First-principles data

Ru(0001) (clean surface), tricarbonyl(trimethylenemethane)ruthenium adsorbed on a full inhibitor layer of bis(dimethylamino)dimethylsilane (bound by SiMe2(NMe2)2 → SiC6H17N2* + ½ H2; 1.9 per nm²), less one molecule per cell,, A = 1.57 nm² per cell; r²SCAN+rVV10; shortest distance from the molecule's C to the surface's Ru 2.04 Å; height of the precursor Ru atom above the topmost heavy atom of the undisturbed layer -2.4 Å; net molecular charge in the adsorbed state (Bader partitioning) -1.74 e